compound & symmetry & case & theory & remark & result & expt. \\
\hline
RbLuO2 & R-3m, #166 & - & r2SCAN & - & modulus of rigidity (G) 58 GPa; Young's modulus E 144 GPa & - \\
Mn2Se3 & R-3, #148 & - & r2SCAN & - & ΔE_f -0.8 eV atom⁻¹ & - \\
CuCd2InSe4 & I-42m, #121 & - & r2SCAN & - & bulk elastic modulus 56 GPa & - \\
MgB12C2 & Imma & - & HSE06 & - & theoretical direct gap E_g^dir 3.11 eV & - \\
Cu2CdSiS4 & I-42m & - & HSE06 & - & theoretical VBM–CBM gap 2.3 eV & Cu2CdSiS4 (orthorhombic, Pmn21): band gap = 2.45 eV \\
Li2Ni3MnO6 & C2, #5 & - & r²SCAN+U & - & net spin moment 0.1 μ_B/atom & - \\
Cs2NaAlP2 & Ibam, #72 & - & HSE06 & - & theoretical direct gap E_g^dir 2.51 eV; theoretical energy gap including spin-orbit interaction 2.25 eV & - \\
Mg2Ga2O5 & Pbcm, #57 & O_i & r2SCAN & - & interstitial oxygen binding energy -0.08 eV; excess volume of the cell with one added O atom over the pristine cell 16.9 Å^3; change in total magnetization of the cell upon insertion of one O atom 0.00 μ_B & - \\
Y3CuGe2 & Pnma, #62 & - & r²SCAN+rVV10 & - & net spin moment 0.0 μ_B/atom & - \\
LaGa2 & P6/mmm, #191 & - & r2SCAN & - & modulus of rigidity (G) 58 GPa; Young's modulus E 137 GPa & - \\
Cu2SeCl & I-42d, #122 & (1 0 1) slab & r²SCAN+rVV10 & perhaps lowered by a distortion & surface energy 0.4 J m⁻² & - \\
TmPtGa5 & P4/mmm, #123 & - & r2SCAN & 4f moments left out & net spin moment 0.0 μ_B/atom & - \\